First-principles data

| Compound | Space group | Case | Theory | Remark | ⁹¹Zr dipolar hyperfine term T (A∥ = a_iso + 2T) [MHz] |
|---|---|---|---|---|---|
| monoclinic zirconium oxide | - | Sr_Zr–Si_Zr center, charge -1, spin 1/2, about C1 symmetry, nucleus: Zr with 7 O at 2.07 to 2.28 Å, 2.17 Å from the atom with the most spin | PBEsol on HSE06 geometries | this charge is never the stable one; the isotropic part lacks core polarization | -1.64 |
| ordered Hf₀.₅Zr₀.₅O₂ | #7 | Ti_Hf–F_O center, polar orthorhombic phase, Hf and Zr in alternate (001) planes, charge -1, spin 1, on the O site with 2 Hf and 1 Zr at a mean 2.11 Å, about C1 symmetry, nucleus: Zr with 7 O at 2.05 to 2.26 Å, 3.89 Å from the atom with the most spin | HSE06 | hardly checked against measurements for such a metal; the isotropic part lacks core polarization | -0.24 |